DFT (r2SCAN) predicts that the 197Au Mössbauer effect in Sr₂IrAuC (space group #123) has a quadrupole splitting (Au) of -0.07 mm/s.
DFT (r2SCAN) predicts that the 193Ir Mössbauer spectrum of SrMg2Ir2B (space group P4/mmm) has a quadrupole splitting (Ir) of -4.35 mm/s, a field gradient Vzz (Ir) of -25.0 ×10²¹ V/m² and a field gradient's asymmetry (Ir) of 0.91.
r²SCAN+rVV10 gives the 197Au Mössbauer effect in PtAu₂Sb₆ (space group #162) a quadrupole splitting (Au) of -0.14 mm/s, a field gradient Vzz (Au) of -1.30 ×10²¹ V/m² and a field gradient's asymmetry (Au) of 0.00.
DFT (r2SCAN) gives the 193Ir Mössbauer effect in IrPt₄Cu₃ (space group #139) a quadrupole splitting (Ir) of -0.31 mm/s, a field gradient Vzz (Ir) of -2.01 ×10²¹ V/m² and a field gradient's asymmetry (Ir) of 0.00.
DFT (r2SCAN) predicts that the 197Au Mössbauer effect in Sc₂Au₂Sn (space group #127) has a quadrupole splitting (Au) of -1.39 mm/s, a field gradient Vzz (Au) of -13.1 ×10²¹ V/m² and a field gradient's asymmetry (Au) of 0.02.
DFT (r2SCAN) predicts that the 193Ir Mössbauer effect in ordered TiMnIrGe₀.₅Si₀.₅ (space group #115) has a quadrupole splitting (Ir) of -0.48 mm/s, a field gradient Vzz (Ir) of -2.89 ×10²¹ V/m² and a field gradient's asymmetry (Ir) of 0.74.
DFT (r2SCAN) gives the 197Au Mössbauer effect in BaMg₉Au₂ (space group #141) a quadrupole splitting (Au) of 1.03 mm/s, a field gradient Vzz (Au) of 8.72 ×10²¹ V/m² and a field gradient's asymmetry (Au) of 0.84.
DFT (r2SCAN) gives the 193Ir Mössbauer effect in Ca₂La₂Ir (space group #123) a quadrupole splitting (Ir) of -5.65 mm/s, a field gradient Vzz (Ir) of -36.6 ×10²¹ V/m² and a field gradient's asymmetry (Ir) of 0.00.
DFT (r2SCAN) gives the 197Au Mössbauer effect in Sr₂AuGaN (space group #11) a quadrupole splitting (Au) of 3.33 mm/s, a field gradient Vzz (Au) of 30.8 ×10²¹ V/m² and a field gradient's asymmetry (Au) of 0.34.
r²SCAN+rVV10 predicts that the 197Au Mössbauer spectrum of Cs3RbAu2P2 (space group Pm) has a quadrupole splitting (Au) of -6.42 mm/s, a field gradient Vzz (Au) of -60.5 ×10²¹ V/m² and a field gradient's asymmetry (Au) of 0.04.
DFT (r2SCAN) gives the 197Au Mössbauer spectrum of Ca3AuZn (space group C2/m) a quadrupole splitting (Au) of -0.55 mm/s, a field gradient Vzz (Au) of -5.15 ×10²¹ V/m² and a field gradient's asymmetry (Au) of 0.10.
DFT (r2SCAN) predicts that the 193Ir Mössbauer effect in ScIrGa₃ (space group #221) has a quadrupole splitting (Ir) of 0.93 mm/s, a field gradient Vzz (Ir) of 6.05 ×10²¹ V/m² and a field gradient's asymmetry (Ir) of 0.00.